Simulation summary

Within DFT-r2SCAN, a neutral Hf antisite on the Ti site (next to 4 C and 2 N) in orthorhombic TiHfCN (Pmm2) (pure-element reservoirs, 32-atom supercell) is found to have a formation enthalpy of -0.20 eV.
The (100) surface plane of alpha-Sr₂VO₄ (I4/mmm) (film 3.8 angstroms in thickness) was studied in DFT-PBEsol, where its work function Φ equals 1.76 eV.
Within DFT-PBEsol, a (010) film of TiTaO4 (about 11 Å thick (on the ordered crystal's own axes), with S for the outermost O) is found to have a net spin moment of 0.17 Bohr magnetons per atom.
Within DFT-HSE06, tetragonal Y₃Au₂Ga (P4/mmm) is found to have a cell volume per atom of 23.1 Å³/atom.
Within HISS, the (110) surface plane of inverse Heusler Fe₂CoAl (film 9.9 angstroms in thickness) (remark: doubtful: the cells may be in different spin or electronic states, so their differences needn't come from the stated change) is found to have a net spin moment of 1.80 Bohr magnetons per atom.
cubic MoFe₄Rh (F4̄3m) was studied in MACE-MPA-0 (machine-learned potential), where its cell volume per atom equals 12.2 Å³/atom.
The (110) surface plane of tetragonal Ca₂Mg₃Y (P4/mmm) (film 5.4 angstroms in thickness) was studied in DFT-PBEsol, where its work function Φ equals 3.24 eV.
The (100) surface plane of orthorhombic Mg₃Y₂Co₂ (Cmmm) (film 9.3 angstroms in thickness) was studied in DFT-r2SCAN, where its density of states within about 0.2 eV of the Fermi energy equals 0.771 states/eV per atom.
Within HSEsol, tetragonal SrPdAuAsBi (P4/nmm) is found to have a calculated band-gap energy of 0.00 eV.
A nanosheet of rhombohedral Hf₃S₂SeTe₃ (R3) (1-layer slab) was studied in rVV10, where its cleavage energy Ecl equals 0.38 J m-2.
A neutral Se-site vacancy (next to 3 Hf) in trigonal HfTaS₂Se₂ (P3m1) (pure-element reservoirs, 24-atom supercell) was studied in rVV10, where its formation enthalpy equals 3.36 eV.
Within DFT-PBEsol, the (0001) surface of TiZn6 (R-3m) (20.7 Å film) is found to have an E_surf of 1.20 J m-2.
A neutral Au antisite on the Zr site in trigonal ZrAuGa (P3m1) (54 atoms/cell) was studied in DFT-HSE06, where its density of states within about 0.4 eV of the Fermi energy equals 0.236 states/eV per atom.
Within DFT-PBEsol, the (100) surface of Fe3S (I-4) (8.9 Å film) is found to have a density of states within about 0.2 eV of the Fermi energy of 0.892 states/eV per atom, a spin polarisation of the electronic states near the Fermi level of -22.44 % and a largest local magnetic moment (spin contribution) of 2.543 μB.
Within HISS, N-site Br (3-fold site) in hexagonal W₂N₃ (1 out of 24) is found to have a density of states within about 0.4 eV of the Fermi energy of 0.202 states/eV per atom.
The (001) surface of ZrCrB (P4/nmm) (6.7 Å film) was studied in DFT-HSE06, where its work function Φ equals 3.60 eV.
tetragonal Nb₂CrPt₉ (P4/mmm) was studied in r2SCAN+rVV10, where its density of states within about 0.4 eV of the Fermi energy equals 0.509 states/eV per atom, its spin polarisation of the electronic states near the Fermi level equals 31.66 % and its largest local magnetic moment (spin contribution) equals 3.660 μB.
Li-site Mg in rhombohedral LiSr₃TaO₆ (R3̄c) (1 out of 4) was studied in DFT-r2SCAN, where its net spin magnetisation per cell equals 0.921 μB and its largest local magnetic moment (spin contribution) equals 0.083 μB.
Sb substituting for O in Si2N2O (Cmc21) (25% Sb) was studied in TM, where its net spin magnetisation per cell equals 1 μB and its largest local magnetic moment (spin contribution) equals 0.343 μB.
cubic Ti₄Rh₄AsP₃ (P4̄3m) was studied in TPSS, where its directionally averaged hole effective mass (harmonic mean) equals 0.599 mₑ and its ΔE_mix vs. F4̄3m TiRhAs and F4̄3m TiRhP equals 3.975 meV atom⁻¹.
The (001) surface plane of cubic Ta₃Zn₂N (P4₁32) (film 5.2 angstroms in thickness) was studied in DFT-HSE06 (remark: doubtful: the gap is so narrow that the bands may be crossed or inverted), where its calculated min. direct gap equals 0.253 eV.
Within DFT-PBEsol, SrCaLaFe3O9 (P3m1) is found to have a cell volume per atom of 10.8 Å³/atom.
Within DFT-r2SCAN, orthorhombic K₂NaLiAg₄I₈ (P222) is found to have a cell volume per atom of 37.2 Å³/atom.
Within DFT-HSE06, a neutral Cl antisite on the Se site in a sheet of ScSeCl (pure-element reservoirs, 36-atom supercell) (remark: doubtful: it includes the strain energy of another functional's geometry) is found to have a formation enthalpy of 0.48 eV.
The (010) surface plane of monoclinic YScO₄ (Cm) (film 8.9 angstroms in thickness) was studied in DFT-HSE06, where its E_surf equals 1.29 J m-2.
hexagonal UPt₃ was studied in r2SCAN-L, where its density of states within about 0.2 eV of the Fermi energy equals 1.043 states/eV per atom, its spin polarisation of the electronic states near the Fermi level equals 78.12 % and its largest local magnetic moment (spin contribution) equals 1.751 μB. Experiment gives it an ordered moment of 0.02 μB (for U, neutron diffraction).
monoclinic FeBi₂F₈ (C2/m) was studied in r2SCAN+rVV10 (remark: doubtful: it includes the strain energy of another functional's geometry), where its formation energy from the elements equals -2.55 eV per atom.
Nb-site Bi in ilmenite-type LiNbO₃ (R3̄) (1 out of 8) was studied in SevenNet-0 (machine-learned potential), where its ΔE_sub equals 6.67 eV.
A neutral O vacancy (next to 1 Fe and 1 Hf) in Ba3HfFe2O9 (P-3m1) (30-atom cell, from the pure elements) was studied in DFT-r2SCAN, where its formation enthalpy equals 2.47 eV.
Mn2Fe3Ge3 (R-3m) was studied in LDA (VWN), where its density of states within about 0.4 eV of the Fermi energy equals 0.809 states/eV per atom, its spin polarisation of the electronic states near the Fermi level equals 26.65 % and its largest local magnetic moment (spin contribution) equals 2.343 μB.
The (100) surface of W4Mo4Cr (Fmmm) (8.8 Å film) was studied in DFT-r2SCAN, where its calculated band-gap energy equals 0.00 eV.
Within DFT-PBEsol, tetragonal PrCuSb₂ (P4/nmm) is found to have a density of states within about 0.2 eV of the Fermi energy of 2.502 states/eV per atom, a spin polarisation of the electronic states near the Fermi level of 85.66 % and a largest local magnetic moment (spin contribution) of 1.909 μB.